GaAl2N3 (space group P4/nmm), neutral N interstitial, 48-atom cell, from the pure elements | r²SCAN+D4 (remark: doubtful: it includes the strain energy of another functional's geometry) | defect formation energy: 4.56 eV
triclinic Hg3Cs2Ge2S8 (space group P-1), neutral interstitial H, 30-atom host supercell, chemical potentials taken from the elemental phases | AM05 (remark: doubtful: it includes the strain energy of another functional's geometry) | defect formation energy: 1.25 eV
hexagonal Ta2CrB6 (tantalum chromium boride) (space group P6/mmm), neutral vacant Cr site, 36-atom host supercell, chemical potentials taken from the elemental phases | PBEsol | defect formation energy: 0.50 eV
tetragonal Ba-Pd-Zn-Ga compound Ba2PdZn3Ga4 (space group P-4m2), neutral vacant Ga site (site 2 of 3), 30-atom host supercell, chemical potentials taken from the elemental phases | HSE06 (remark: doubtful: it includes the strain energy of another functional's geometry) | defect formation energy: 0.93 eV